First-principles data

| Formula | Space group | Case | Method | Theoretical VBM–CBM gap [eV] |
|---|---|---|---|---|
| Cu2Co(001) surface | P2/m, no. 10 | 18.5 Å thick | HSEsol | 0.00 |
| PbFrSb(110) surface | C2/m, no. 12 | 8.6 Å thick | hybrid DFT (HSE06) | 0.79 |
| ordered Ta0.5Nb2.5In | I4/mmm, no. 139 | - | hybrid DFT (HSE06) | 0.00 |
| SnScTe(101) surface | P4/nmm, no. 129 | 11.1 Å thick | hybrid DFT (HSE06) | 0.00 |
| HfZrS2Se2 | C2/m | sheet, 5 layers | rVV10 | 0.66 |
| Bi4Pt2PdNi | P2/m, no. 10 | - | BEEF-vdW | 0.00 |
| AgW5 | - | (010) surface slab, parent-cubic {100} orientation, with a thickness of about 14 Å | HSE12s | 0.00 |
| InAlGa2As2Sb2 | C2/m, no. 12 | - | hybrid DFT (HSE06) | 0.00 |
| AuBa3(11-20) surface | R-3m, no. 166 | 11.5 Å thick | DFT (r2SCAN) | 0.00 |
| AlMo2(10-11) surface | P-3m1, no. 164 | 11.0 Å thick | HSE12s | 0.00 |
| Ca4Sr8Ba(100) surface | I4/m, no. 87 | 7.4 Å thick | hybrid DFT (HSE06) | 0.00 |
| GaCuAu2Sc4(11-20) surface | R-3m, no. 166 | 7.0 Å thick | hybrid DFT (HSE06) | 0.00 |
| ZnAg4Pd5(110) surface | P4/mmm, no. 123 | 4.0 Å thick | HSE12 | 0.00 |
| CaCu2SiTe4 | Fmm2, no. 42 | - | hybrid DFT (HSE06) | 1.78 |
| CuAsSe2 | - | (100) surface slab, ca. 8 Å thick, in the ordered crystal's own setting, outermost As sites occupied by Bi | DFT (r2SCAN) | 0.41 |
| Cu2Ag3Co(110) surface | C2/m, no. 12 | 10.3 Å thick | hybrid DFT (HSE06) | 0.00 |